CoPtNi<sub>2</sub>Al<sub>2</sub> (110) [P4mm], 8.0 Å thin film by PBEsol -> total magnetic moment per atom 0.22 μB per atom